## CsCl-type ScAl, +4.5% equibiaxial strain in (111)
DFT (PBEsol) results
electronic density of states near the Fermi level (within about 0.2 eV): 0.483 states/eV per atom
average v<sub>F</sub>: 4.456 10⁵ m/s
energy relative to the unstrained structure: 46.10 meV atom⁻¹
average in-plane normal stress (+ tensile, − compressive): 8.073 GPa

## VAlO3 [R32]
AM05 results
remark: doubtful: the average over energy may be far from the value at the Fermi level itself, and can even change the other way
electronic density of states near the Fermi level (within about 0.2 eV): 0.490 states/eV per atom

## TaRuCo2 [P4/mmm]
DFT-LDA results
electronic density of states near the Fermi level (within about 0.2 eV): 1.005 states/eV per atom
average v<sub>F</sub>: 3.356 10⁵ m/s

## Nb<sub>2</sub>SSe<sub>3</sub> [P3m1]
DFT-LDA results
electronic density of states near the Fermi level (within about 0.2 eV): 0.921 states/eV per atom

## ZrOs [Pm-3m]
r2SCAN meta-GGA results
electronic density of states near the Fermi level (within about 0.2 eV): 0.201 states/eV per atom

## CsCl-type MgSc
DFT (PBE) results
electronic density of states near the Fermi level (within about 0.2 eV): 1.239 states/eV per atom
average v<sub>F</sub>: 3.197 10⁵ m/s

## Ag<sub>6</sub>O<sub>2</sub>ClI [P4/mmm], lattice parameters set to Na<sub>6</sub>O<sub>2</sub>ClI values
DFT (PBE) results
remark: doubtful
electronic density of states near the Fermi level (within about 0.2 eV): 0.103 states/eV per atom

## Si<sub>2</sub>GeC [P-4m2], +0.8% uniaxial strain parallel to [110]
GFN1-xTB (tight binding) results
electronic density of states near the Fermi level (within about 0.2 eV): 0.102 states/eV per atom
energy relative to the unstrained structure: 0.378 meV atom⁻¹
tension-positive uniaxial stress: 1.009 GPa

## SrPtGe<sub>3</sub> [I4mm]
DFT (PBEsol) results
electronic density of states near the Fermi level (within about 0.2 eV): 0.323 states/eV per atom

## Zr<sub>2</sub>TiPtSi<sub>4</sub> [Pm], -1% equibiaxial strain in (100)
DFT (PBEsol) results
electronic density of states near the Fermi level (within about 0.2 eV): 0.437 states/eV per atom

## In3Sb [Pmm2], -1.2% biaxial strain in the (100) plane
DFT (PBEsol) results
remark: doubtful
electronic density of states near the Fermi level (within about 0.2 eV): 0.503 states/eV per atom
average v<sub>F</sub>: 7.852 10⁵ m/s
energy relative to the unstrained structure: 2.010 meV atom⁻¹

## Ba<sub>2</sub>ZrNbO<sub>6</sub> [P4/mmm], -1% uniaxial strain parallel to [100]
DFT (PBE) results
electronic density of states near the Fermi level (within about 0.2 eV): 0.234 states/eV per atom
energy relative to the unstrained structure: 1.141 meV atom⁻¹
tension-positive uniaxial stress: -2.673 GPa

## NbWSSe<sub>3</sub> [P3m1], +2% equibiaxial strain in (0001)
r²SCAN+rVV10 results
electronic density of states near the Fermi level (within about 0.2 eV): 0.491 states/eV per atom

## TiVSi<sub>4</sub> [Amm2]
DFT (PBE) results
electronic density of states near the Fermi level (within about 0.2 eV): 0.524 states/eV per atom

## Ta<sub>2</sub>NbN<sub>3</sub> [P-6]
vdW-DF2 results
electronic density of states near the Fermi level (within about 0.2 eV): 0.124 states/eV per atom

## GaAlNSb [P-6m2]
RPBE results
remark: doubtful
electronic density of states near the Fermi level (within about 0.2 eV): 0.212 states/eV per atom